DFT results

formula  system  functional  remark  ionization potential [eV]
ZnGa2Se4  2D sheet, lattice parameters set to ZnGa2S4 values  HSE  -  4.79
ZrPtS2Se2  sheet, +1.5% uniaxial strain along a shortest lattice vector  HSE06@PBE  doubtful  6.27
HfSSe  2D sheet  LDA  -  6.06
HfZrN2Br2  2D sheet  GGA-PBE  -  6.06
Sb2STe2  2D sheet, under an in-plane biaxial strain of +0.75%  r2SCAN+D3(BJ)  doubtful  5.00
Sb2AsPS8  2D sheet  HSE06@PBE  -  6.11
GeSb2S4  2D sheet, under an in-plane biaxial strain of -0.5%  GGA-PBEsol  doubtful  5.01
Mg2H2O3  2D sheet, under an in-plane biaxial strain of +3%  GGA-PBEsol  -  3.85
Ga2TeSe  2D sheet, +1% in-plane uniaxial strain perpendicular to the shortest lattice vector  LDA  doubtful  5.74
In6Se5S  2D sheet  LDA  -  6.29
Sn2SSe3  2D sheet  r²SCAN  -  6.38
SnSe2  2D sheet, lattice parameters set to PtSe2 values  GGA-PBEsol  -  5.68
LiCuBr2  sheet, -0.5% uniaxial strain in its plane, at right angles to a shortest lattice vector  LDA  doubtful: the reference from which the result counts may be unsound  5.69
PtSe2  2D sheet, +1% in-plane uniaxial strain perpendicular to the shortest lattice vector  HSEsol  -  6.19
In2SeS  2D sheet  r2SCAN+D3(BJ)  doubtful  6.51
Mo2SeTe3  2D sheet, +0.5% in-plane uniaxial strain perpendicular to the shortest lattice vector  GGA-PBEsol  doubtful  4.88